LDA+U run on Zn2SO4 (P2/c) finished: me* = 0.39 m₀
GGA-PBEsol run on AgCu3Al3 (I4mm) finished: density ρ = 6.598 g cm⁻³, average nearest-neighbor distance ⟨dNN⟩ = 2.546 Å, Al-site bond distance averaged over the first neighbor shell = 2.748 Å
CAM-B3LYP+SOC run on SrMgCr2O8 (I-4m2) finished: wavenumber of the lowest-lying optical phonon at the Brillouin zone centre (negative if imaginary) = -152.2 1/cm
HSE run on Cd2Zn2Se3Te (P3m1) finished: onset of the high-absorption region (α ≥ 10/μm) = 3.231 eV, reflectance at 589 nm = 21.76 %, real part of the complex refractive index at 589 nm = 2.742, absorption index k at 589 nm = 0.129, real part of the complex refractive index at 193 nm = 2.126, absorption index k at 193 nm = 1.901
rVV10 run on C24H16S2 (P2_1/c), P = 2 GPa finished: me* = 2.40 m₀
QSGW run on Rb2PdH6 (Fm-3m) finished: calculated Eg^dir = 6.556 eV
MACE-MPA-0 (machine-learned potential) run on NbCo3Ge2 (P4/mmm) finished: ΔHf = -0.16 eV atom⁻¹
MS0 run on PbLaFeSnO6 (Pc) (remark: not the ground state) finished: calculated band gap Eg = 1.45 eV
RPA@r2SCAN run on Co6TaSi4 (P-6m2) (remark: doubtful: it includes the strain energy of another functional's geometry) finished: ΔHf = -0.33 eV atom⁻¹
PET-OMAD-S (machine-learned potential) run on Cd3SeTe2 (I4/mmm) finished: V/N = 25.6 Å3/atom
r2SCAN+D3(BJ) run on C2H8CdI2N4Se2 (P2_1/c) finished: me* = 0.83 m₀
optB88-vdW run on C10H6Br2AgI4N2 (P-1) (remark: doubtful: a missing or small moment may come from starting with too little spin, or none) finished: D(E) averaged from about 0.4 eV below to about 0.4 eV above EF = 0.117 states/eV per atom
WC run on RuNiSi (P4/nmm), constrained to the PtNiSi lattice finished: D(E) averaged from about 0.2 eV below to about 0.2 eV above EF = 1.110 states/eV per atom, spin polarisation of the electronic states near the Fermi level = -20.97 %, largest atomic spin magnetic moment = 0.690 μ_B
rVV10 run on NbSnPtTe6 (R3) finished: V/N = 30.5 Å3/atom
LDA run on Ni2AgPb (I4/mmm) finished: V/N = 14.3 Å3/atom
EAM (force field) run on Ta3W13 (Amm2), +2% uniaxial strain along [010], other dimensions held finished: energy difference ΔE with respect to the unstrained lattice = 9.198 meV per atom, uniaxial normal stress (compression negative) = 8.947 GPa
r²SCAN run on Cu2B2S3Se (Pc) finished: median ħω of optical transitions = 5.663 eV
GGA-PBEsol run on Sr3MgFe2O9 (P-3m1), (0001) biaxial strain, ε = -1.5% finished: calculated band gap Eg = 0.52 eV
GGA-PBEsol run on Ag5Al4 (P-1), +0.75% axial strain in the [001] direction finished: V/N = 16.2 Å3/atom
r2SCAN0 run on LiGaMn2O6 (R3), AFM, alternating (0001) planes finished: calculated Eg^dir = 3.915 eV, largest atomic spin magnetic moment = 2.971 μ_B
r²SCAN run on Zr2Si (Pnma) finished: D(E) averaged from about 0.4 eV below to about 0.4 eV above EF = 0.877 states/eV per atom, total-energy difference E − E_P4/nmm = -1.34 meV per atom
HSE run on Rh2NiCuAl4 (Amm2), P = 20 GPa finished: D(E) averaged from about 0.2 eV below to about 0.2 eV above EF = 0.242 states/eV per atom
GGA-PBE run on CaCr4Au (P2_1/m) finished: unit-cell edge length a = 4.243 Å, b-axis lattice constant = 5.884 Å, cell parameter along the c axis = 8.079 Å, conventional unit-cell parameter β = 102.9 °
r2SCAN+D3(BJ)-ATM run on Al5GaN5As (P1), +2.4% biaxial strain in the (001) plane finished: V/N = 12.4 Å3/atom